Computed values

rearranged form of bare monoclinic HfO2(001), after replacing 5.7 O per nm² by S, reaction O(surface) + H2S(g) → S(surface) + H2O(g), 1.05 nm² cell by HSE06//r2SCAN+rVV10 (remark: not checked against measurements; a rebuilt layer, which a real surface needn't reach) -> mean reaction energy (from zero up to this coverage) -0.04 eV, mean reaction energy (from 2.8 per nm² up to this coverage) 0.15 eV
the gas-phase dissociative electron attachment e⁻ + AlH(OiPr) → Al(OiPr) + H⁻ by ωB97M-V//ωB97X-D3(BJ) (remark: not checked against measurements) -> thermochemical threshold energy at 0 K 0.52 eV
free-standing (101) slab of tetragonal (P42/nmc) HfO$_2$ with 6 cation layers, indices referred to a 3.6 × 3.6 × 5.2 Å cell, clean surfaces, 2 Gd substituting for Hf and 1 O vacancy per 45 Å² surface cell, dopants in the top cation layer by r2SCAN on r2SCAN+rVV10 geometries (remark: not checked against measurements; the doped film is only metastable) -> solution energy (taking up bixbyite Gd2O3 and giving off monoclinic HfO2) -0.971 eV per Gd, change on doping in the vacuum-level step (face near the dopants minus far face) -0.14 eV
Al$_2$O$_3$/Si(001) interface, Si atom (bonded to 3 Si at 2.38 to 2.43 Å; 0.0 Å from the defect's centre; 0.2 Å into the Si from the interface) at a Si dangling bond (backed by three Si) (charge -1; 0.2 Å into the Si from the interface) in a stack by PBEsol ΔSCF on HSE06 geometries (remark: atoms' shifts narrowly missed their lab check; one small model of the interface; the frozen core made Si's shifts 12% too large in test molecules) -> core-level Si 2p binding-energy shift (relative to the mean line inside the Si without the defect) -1.16 eV, initial-state part of the Si 2p shift (relative to the mean line inside the Si without the defect) -1.11 eV, final-state (screening) part of the Si 2p shift (relative to the mean line inside the Si without the defect) -0.05 eV
dried a-SiO$_2$ with strained, exposed Si atoms and 1.4 free OH groups per nm², C atom (bonded to 2 O and C) of intact adsorbed EtCOOH, adsorbed at a surface density of 0.69 × 10¹⁴ per cm² by PBEsol ΔSCF on r2SCAN+rVV10 geometries (remark: not checked against measurements; one small patch, and a learned potential made the glass; the surface is metastable, as it has a lower form; at best metastable, as a reacted form is lower; less sure, as electrons probably drifted into a level that the hole pulls down) -> core-level C 1s binding-energy shift (relative to C bonded to 2 O and C in gaseous EtCOOH) 0.76 eV
bare (111) face of platinum, reaction Ru(tmm)(CO)3 → Ru(tmm)(CO)2* + CO* (Ru(tmm)(CO)3 = tricarbonyl(trimethylenemethane)ruthenium) at a full inhibitor layer of acetylacetone (enol) (bound by Hacac → C5H7O2* + ½ H2; 2.4 per nm²), less one molecule per cell,, 1.67 nm² periodic slab model by r2SCAN+rVV10 (remark: not checked against measurements) -> transition-state energy (relative to the separated reactants) -2.59 eV, activation barrier (from the adsorbed state) 0.18 eV, shift of the transition-state energy by the inhibitor (inhibited less uninhibited surface, each at its best site) 1.10 eV, reaction energy (from the separated reactants to the adsorbed products) -2.61 eV
gaseous TeBr by PBE0-D3(BJ) (remark: spin-orbit coupling is treated only roughly) -> Te-Br distance (centre to ligand) 2.456 Å, intrinsic atomic orbital charge on the central Te 0.18 e, Bader charge on the central Te 0.32 e
bilayer of α-In2Se3 (fourfold side down) on α-In2Se3 (fourfold side up) midway between AcBbA BaAcB and AcBbA CbBaC stacking, stacking notation starts at the bottom, capitals mark anions by HSE06-D3(BJ) on r2SCAN+rVV10 geometries (remark: not checked against measurements; sensitive to the layer spacing, which this method didn't relax) -> energy relative to AcBbA BaAcB stacking 24.70 meV per unit cell